Calculated properties

r2SCAN+rVV10 gives NiIr3 (I4/mmm) an incompressibility of 341 GPa.
r2SCANh gives copper magnesium indium selenide (CuMg$_{2}$InSe$_{4}$) (I$\bar{4}$) a net magnetization of 0.00 Bohr magnetons per atom.
derived from AMSET without the carriers' screening of phonons (r2SCAN's bands fitted to HSE06's, with spin-orbit coupling), and from the phonons' Boltzmann equation (r2SCAN+rVV10) gives ZrSnSe4 (P-3m1) (temperature: 600, bands: hse06, carriers: electrons, doping: 19) a peak n-type ZT at 600 K with the lattice thermal conductivity scaled from 300 K of 0.218.
Meep, on r2SCAN gives manganese platinum germanide (Mn$_{2}$Pt$_{5}$Ge) (Pbam) a polarization extinction ratio (PER) of the wire grid at 365 nm of 30.5 dB and a WGP transmittance at 365 nm of 66 %.